Computed values

cubic RhPd₃ in Pm-3m, cubic by PBEsol → density of states within about 0.4 eV of the Fermi level 1.651 states/eV per atom
tetragonal Ta₂Si in I4/mcm, tetragonal by vdW-DF3-opt2 → density of states within about 0.4 eV of the Fermi level 0.600 states/eV per atom
rhombohedral MgPd₃In₃ in R-3m, rhombohedral, neutral antisite Mg on the In sublattice, 28-atom cell by HSE06 → density of states within about 0.4 eV of the Fermi level 0.322 states/eV per atom
orthorhombic Sc₂Cu₄AlGa₅ in Cmmm, orthorhombic by PBEsol → density of states within about 0.4 eV of the Fermi level 0.300 states/eV per atom, shear modulus (Hill average) 64.66 GPa, Young's modulus (Hill average) 162.2 GPa, highest zone-centre vibration of the computed cell 430.1 cm⁻¹, Poisson's ratio (Hill average) 0.254, longitudinal speed of sound in a polycrystal 5.461 km/s
tetragonal ScRu₂P₂ in I4/mmm, tetragonal, neutral Ar at an interstitial site, 25-atom cell by optB86b-vdW → density of states within about 0.4 eV of the Fermi level 0.392 states/eV per atom
Sr2Cu4AlGe3 in C222 by PBEsol → density of states within about 0.4 eV of the Fermi level 0.414 states/eV per atom
monoclinic Y₃Pd₂Si₃ in P2₁/m, monoclinic, neutral Pd vacancy, 32-atom cell by r²SCAN → density of states within about 0.4 eV of the Fermi level 0.392 states/eV per atom
Cu3Au-type TiIr₃ by vdW-DF → density of states within about 0.4 eV of the Fermi level 0.742 states/eV per atom
rhombohedral Ni₃InSnS₂ in R-3m, rhombohedral, Ge substituting for In, 1 in 4 by HSE06 → density of states within about 0.4 eV of the Fermi level 0.284 states/eV per atom
trigonal ScPtZn in P31m, trigonal by r2SCAN+D3(BJ) → density of states within about 0.4 eV of the Fermi level 0.637 states/eV per atom
trigonal Hf₆CN₂ in P-31m, trigonal, neutral N vacancy, 27-atom cell by HSE06 → density of states within about 0.4 eV of the Fermi level 0.539 states/eV per atom
orthorhombic Ti₃V₂Al in Cmmm, orthorhombic by HSE06 (remark: doubtful: it relaxed to a cell whose proportions differ from the given one's by over 8%) → density of states within about 0.4 eV of the Fermi level 0.890 states/eV per atom, highest zone-centre vibration of the computed cell 332.1 cm⁻¹, energy of mixing from V5Al and Ti5Al in the Cmmm structure 73.17 meV/atom
cubic AuCu₄Sn in F-43m, cubic, neutral antisite Au on the Sn sublattice, 24-atom cell by r2SCAN+D3(BJ) → density of states within about 0.4 eV of the Fermi level 0.333 states/eV per atom
hexagonal MnCoGe, Au substituting for Co, 1 in 12 by PBEsol → density of states within about 0.4 eV of the Fermi level 0.772 states/eV per atom, spin polarisation near the Fermi level -12.31 %, largest spin moment on one atom 2.728 μB
alpha-Ta₂C, Ga substituting for Ta, 8.33% Ga by r²SCAN → density of states within about 0.4 eV of the Fermi level 0.321 states/eV per atom
monoclinic Sc₄GeS₂ in P2₁/m, monoclinic by HSEsol → density of states within about 0.4 eV of the Fermi level 0.464 states/eV per atom